Q: What does r2SCAN+rVV10 give for adsorbed CH<sub>4</sub> on a bare monoclinic ZrO<sub>2</sub> (-111) surface (adsorbed as the whole molecule, 0.75 per square nanometre)?
A: The deformation energy of the substrate is 0.01 eV, the adsorbate strain energy (distortion/interaction analysis) is 0.02 eV, the E<sub>int</sub> between the deformed adsorbate and surface is -0.32 eV, the change in nonlocal dispersion energy on adsorption is -0.13 eV, the ΔZPE of adsorption is 0.04 eV and the maximum adsorbate vibrational wavenumber (harmonic approximation) is 3150 cm-1.

Task: estimate the ωB97X-D3(BJ) result for the gas-phase silylation TS for NiCl<sub>2</sub> + SiH<sub>4</sub> → Ni(SiH<sub>3</sub>)Cl + HCl (reaction in the triplet state).
Answer: absolute value of the imaginary frequency 441 cm-1, Ni–H distance for the extra bond between the two reactants 1.82 Å, Mayer bond order of the extra nickel–hydrogen bond connecting the two reactant fragments 0.18, Σq_Hirshfeld (atoms of reactant 1) -0.06 e and net spin population on the first reactant fragment 1.79

Task: estimate the rev-vdW-DF2 result for Al(N(CH3)2)2* + TiI4* → Al(N(CH3)2)2I* + TiI3* on the Al-terminated Al3Ti(110) surface (remark: this method puts whole depositions too far uphill).
Answer: ΔE<sub>rxn</sub> (species adsorbed separately) -0.25 eV

Q: What does r2SCAN+rVV10//rev-vdW-DF2 give for dissociation of adsorbed Al(CH<sub>3</sub>)Cl into Al(CH<sub>3</sub>)* and Cl* on Al-terminated RuAl(100) (remark: this method puts whole depositions too far uphill)?
A: The ΔE<sub>rxn</sub> (species adsorbed separately) is 0.69 eV.